{"formula": "the reaction AlH3(N(CH3)3)* → AlH2(N(CH3)3)* + H* on Al-terminated θ-CuAl2(001) precovered with 6.2 I per nm²", "case": "1.46 nm² cell", "xc": "RPBE//rev-vdW-DF2", "remark": "it binds differently on the clean surface", "energy of the transition state less that on the clean surface, both relative to the gas [eV]": 1.28}
{"formula": "interstitial O atom in the vicinity of the a-ZrO2/a-Al2O3 interface", "case": "1.2 Å into the amorphous Al2O3 from interface 2, bonded to 1 Al + 1 O + 1 Zr at charge 0, bonded to 2 Al + 1 Zr at charge -2", "xc": "HSE", "remark": "one site in one model", "net spin moment (charge state 0) [μB]": 0.00, "length of the O atom's shortest bond, to O (charge state 0) [Å]": 1.432, "intrinsic atomic orbital (IAO) charge of the O atom (charge state 0) [e]": -0.42}
{"formula": "Nb4N3 (niobium nitride)", "sg": "I4/mmm", "case": "V_Nb–O complex, the lowest of the inequivalent Nb sites, O next to 5 Nb, host N displaced off the lattice sites, including the vacancy's formation, O taken from H2O with release of H2, removed Nb referred to the pure element", "xc": "RPBE on rescaled r2SCAN geometries", "remark": "not checked against measurements", "solution energy (without zero-point energy) [eV]": 0.34, "solution energy (with zero-point energy from r2SCAN) [eV]": 0.12}
{"formula": "amorphous indium-gallium oxide (1:5 In:Ga)", "case": "Ga atom (with a share of the trapped electrons; neighbours O at 1.89, 1.92 and 2.09 Å; nearest metal In at 2.66 Å; 2.71 Å from the defect) at interstitial H (charge -1; as a hydroxyl; nearest metals Ga at 2.5 Å, In at 2.7 Å, Ga at 2.7 Å, Ga at 2.9 Å and Ga at 2.9 Å)", "xc": "HSE06 on r2SCAN geometries", "remark": "such values missed their lab check; a learned potential made the glass; metals trap two of the electrons, and in HSE06 such forms are almost never as stable as charge +1", "quadrupole coupling C_Q of ⁷¹Ga [MHz]": 20.3, "field-gradient asymmetry η": 0.40}
{"formula": "AlH(CH3) adsorbed on Al-terminated RuAl(100) precovered with 6.5 CH3 per nm²", "case": "1.07 nm² cell", "xc": "RPBE//rev-vdW-DF2", "remark": "the same calculation in rev-vdW-DF2 missed its lab check on clean surfaces", "formation energy (against Al(s) and CH4(g)) [eV]": 1.34, "change in adsorption energy from the clean surface (positive if weaker) [eV]": 0.80}
{"formula": "polar orthorhombic (Pca21) HfO2 with uncompensated vacancies on 1.56% of the O sites", "case": "clamped to the polar phase's (001) plane at 0% biaxial strain, in its own lowest orientation, Hf32O63 cell", "xc": "r²SCAN", "remark": "not checked against measurements", "shortest edge of the pseudocubic cell [Å]": 5.029, "middle edge of the pseudocubic cell [Å]": 5.051, "longest edge of the pseudocubic cell [Å]": 5.244}
{"formula": "the aqueous cleavage of the Sn-O bond of Sn(OH)3-OSn(OH)2CH3 (a cluster model of a tin-oxo resist) by HF2⁻", "case": "3 further explicit waters, etchant at 1 mol/L, a path on which the metal first binds the new group", "xc": "PBE0-D3(BJ)/SMD//B3LYP-D4", "remark": "this method missed its lab check; the metal has fewer neighbors than in many solids, so may react far more easily than its film; the metal may hold too few waters; ωB97M-V's barriers on metals are below measured ones; forms with a further bridge, which can be much lower, were left out", "Gibbs energy barrier at 25 °C (largest rise from the reactants or any minimum reached first) [kJ/mol]": 42.4, "log10 of the Eyring rate per bond in s⁻¹ (25 °C, 1 mol/L of etchant)": 5.4}
{"formula": "aqueous [Ir(C3H4N2)(H2O)5]³⁺", "case": "octahedral, singlet, ligand bound by 1 ring N, protonated at ring N; ligand, in any protonation state: imidazole", "xc": "ωB97M-V/SMD//B3LYP-D4 with 12 explicit outer waters", "remark": "a structure keeps a stray imaginary mode", "total intrinsic atomic orbital charge on the outer waters [e]": 0.86}
{"formula": "amorphous In-Ga oxide (In:Ga = 1:2)", "case": "Ga atom (bonded to 5 O; 2.76 Å from the defect) at an O vacancy with one H 2.7 Å away (charge -1; as H on metal; the missing O was bonded to 1 In and 2 Ga; the metals nearest to the vacant site are Ga at 0.8 Å, In at 2.3 Å, Ga at 2.8 Å, Ga at 3.2 Å and Ga at 3.5 Å)", "xc": "r²SCAN", "remark": "not checked against measurements; a learned potential made the glass; metals trap two of the electrons, and in HSE06 such forms are almost never as stable as charge +1; without the cell's charged background, about 0.2 eV higher per unit of positive charge; with the core hole its sign may differ", "initial-state Ga 1s binding-energy shift (relative to its element's mean in the defect-free film) [eV]": 0.31, "initial-state Ga 1s binding-energy shift (relative to the same atom without the defect) [eV]": 0.45}
{"formula": "In-Ga-Zn oxide (amorphous, 1:4:1 metal atomic ratio)", "case": "O atom (bonded to 2 Ga and 1 Zn; 3.91 Å from the defect) at interstitial H (charge +1; as a hydroxyl; nearest metals Ga at 2.3 Å, Ga at 2.4 Å, Ga at 2.7 Å, Ga at 3.0 Å and Ga at 3.0 Å)", "xc": "HSE06 on r2SCAN geometries", "remark": "such values missed their lab check; a learned potential made the glass", "quadrupole coupling C_Q of ¹⁷O [MHz]": 4.55}
{"formula": "a-InGaZnO4", "case": "reaction In-O + H2 → In-H + H-O of one molecule with one In-O bond, at one 2.19 Å bond picked as typical, with the attacked In bonded to 6 O, and the leaving O to 4 In at angles of 108°, 112° and 139° to the bond, at the transition state", "xc": "r2SCAN+rVV10", "remark": "a learned potential made the glass; other bonds change too; reducing the cations instead may be far more favourable", "Bader charge of the attacked In [e]": 1.89, "Bader charge of the leaving O [e]": -1.26, "Bader charge of the molecule's attacking H [e]": -0.37, "Bader charge of the transferred H [e]": 0.41}
{"formula": "Mn atom dissolved interstitially in amorphous HfSiO4", "case": "charge +1, Fermi level at mid-gap, mean over cells' lowest sites", "xc": "PBEsol on r2SCAN geometries", "remark": "not checked against measurements; a learned potential made the glass; charge or spin leaves the guest in some cells", "solution energy (against bulk Mn) [eV]": 1.37, "solution energy (against a free Mn atom) [eV]": -3.19}